Calculations on a Ga atom (bonded to 4 O; 2.54 Å from the defect) at an O vacancy holding two H (charge +2; as one H on metal and a hydroxyl; the missing O was bonded to 3 Ga; nearest metals Ga at 1.5 Å, Zn at 2.9 Å, Ga at 3.0 Å, Ga at 3.0 Å and Ga at 3.0 Å) in amorphous In-Ga-Zn oxide (In:Ga:Zn = 1:4:1) with HSE06 on r2SCAN geometries (remark: such values missed their lab check; a learned potential made the glass; includes a lasting rearrangement of the glass) yield a C_Q(⁷¹Ga) of 34.4 MHz.
With r2SCAN, we obtain for a Ga atom (bonded to 4 O; to 5 O without the defect; 2.21 Å from the defect) at an O vacancy holding one H (charge +1; as H on metal; the missing O was bonded to 2 Ga and 2 Zn; nearest metals Ga at 2.2 Å, Zn at 2.4 Å, Ga at 2.4 Å, Zn at 2.6 Å and Ga at 3.5 Å) in non-crystalline Ga-Zn oxide of metal composition Ga:Zn = 2:1 (remark: such values missed their lab check; a learned potential made the glass) a C_Q(⁷¹Ga) of -17.3 MHz and a quadrupole asymmetry parameter η of 0.55.
Calculations on a Ga atom (bonded to 4 O at 1.86 to 1.94 Å) in non-crystalline In-Ga oxide of metal composition In:Ga = 1:2 (no defects, quench #6) with HSE06 on r2SCAN geometries (remark: such values missed their lab check; a learned potential made the glass) yield a C_Q(⁷¹Ga) of 15.9 MHz.
Calculations on a Ga atom (bonded to 4 O at 1.84 to 1.89 Å) in non-crystalline Ga-Zn oxide of metal composition Ga:Zn = 1:2 (no defects, quench #6) with HSE06 on r2SCAN geometries (remark: such values missed their lab check; a learned potential made the glass) yield a C_Q(⁷¹Ga) of 17.4 MHz.
With HSE06 on r2SCAN geometries, we obtain for a Ga atom (bonded to 4 O at 1.79 to 1.86 Å) in amorphous In-Ga-Zn oxide (In:Ga:Zn = 1:3:2) (defect-free, quenched sample 8) (remark: such values missed their lab check; a learned potential made the glass) a C_Q(⁷¹Ga) of -15.2 MHz.
Calculations on a Ga atom (bonded to 4 O; to 5 O without the defect; 2.29 Å from the defect) at an O vacancy (charge 0; the missing O was bonded to 3 In and 1 Ga; nearest metals In at 2.0 Å, In at 2.1 Å, In at 2.1 Å, Ga at 2.3 Å and Ga at 4.0 Å) in non-crystalline In-Ga oxide of metal composition In:Ga = 2:1 with r2SCAN (remark: such values missed their lab check; a learned potential made the glass; it may ionize in a larger cell) yield a C_Q(⁷¹Ga) of 19.3 MHz and a quadrupole asymmetry parameter η of 0.32.
Calculations on a Ga atom (bonded to 4 O; 2.38 Å from the defect) at an O vacancy (charge +2; the missing O was bonded to 3 Ga; nearest metals Ga at 2.1 Å, Ga at 2.4 Å, Ga at 3.0 Å, Ga at 3.1 Å and Ga at 3.6 Å) in non-crystalline In-Ga oxide of metal composition In:Ga = 1:5 with HSE06 on r2SCAN geometries (remark: such values missed their lab check; a learned potential made the glass; includes a lasting rearrangement of the glass) yield a C_Q(⁷¹Ga) of -24.3 MHz.
With r2SCAN, we obtain for a Ga atom (bonded to 4 O; 3.05 Å from the defect) at interstitial H (charge -1; as H on metal; nearest metals In at 1.8 Å, Ga at 2.0 Å, Zn at 2.0 Å, Ga at 2.8 Å and Ga at 3.1 Å) in amorphous In-Ga-Zn oxide (In:Ga:Zn = 3:2:1) (remark: such values missed their lab check; a learned potential made the glass; usually not the lowest form at this charge; the sign means little, as η is near 1) a C_Q(⁷¹Ga) of -19.7 MHz and a quadrupole asymmetry parameter η of 0.98.